Formula  Symmetry  Functional  Result
BaMgSn3  I4mm  r²SCAN  quadrupole coupling size (Mg) 1.40 MHz; highest NQR line (Mg) 0.421 MHz
Al2 Au1 Ta1  P4/mmm  r²SCAN  quadrupole coupling size (Al) 11.3 MHz; highest NQR line (Al) 3.39 MHz
Al3 Cu2 Fe1 Hf1 Zr2  Amm2  r²SCAN  quadrupole coupling size (Cu) 23.7 MHz; highest NQR line (Cu) 12.0 MHz
Ca₃In₂Si₃O₁₂ garnet  -  r²SCAN  quadrupole coupling size (O) 4.25 MHz; highest NQR line (O) 1.22 MHz
HoRu3B2  P6/mmm  r²SCAN  quadrupole coupling size (B) 0.173 MHz; highest NQR line (B) 0.086 MHz
Co3 Ga2 Ge2  Immm  r²SCAN  quadrupole coupling size (Ge) 43.0 MHz; highest NQR line (Ge) 6.68 MHz
Br8 Co2 Cs1 Pu1  R3̄  r2SCAN+U  quadrupole coupling size (Co) 6.62 MHz; highest NQR line (Co) 1.42 MHz
Al1 Ni1 O6 Te1  P4₂nm  r2SCAN+U  quadrupole coupling size (Al) 6.76 MHz; highest NQR line (Al) 1.89 MHz; field gradient Vzz (Te) 11.7 ×10²¹ V/m²; field gradient's asymmetry (Te) 0.60
Cl6 K1 Sr1 Y1  P3̄1c  r2SCAN+rVV10  quadrupole coupling size (Sr) 19.2 MHz; highest NQR line (Sr) 3.20 MHz; field gradient Vzz (Y) 0.84 ×10²¹ V/m²; field gradient's asymmetry (Y) 0.00; field gradient Vzz (Cl) -3.25 ×10²¹ V/m²; field gradient's asymmetry (Cl) 0.93
Cs1 Sb1 Se4 Sr1  P2₁/m  r2SCAN+rVV10  quadrupole coupling size (Sr) 23.5 MHz; highest NQR line (Sr) 3.63 MHz; field gradient Vzz (Sb) 1.30 ×10²¹ V/m²; field gradient's asymmetry (Sb) 0.88; quadrupole coupling size (Sb) 17.0 MHz; highest NQR line (Sb) 4.59 MHz
Ba1 Ce1 O6 Sr1 Zr1  P1̄  r²SCAN  quadrupole coupling size (Sr) 50.1 MHz; highest NQR line (Sr) 8.30 MHz
Na2 Np1 O5 Rb1  Immm  r²SCAN  quadrupole coupling size (Na) 3.38 MHz; highest NQR line (Na) 1.79 MHz; field gradient Vzz (Np) -53.3 ×10²¹ V/m²; field gradient's asymmetry (Np) 0.03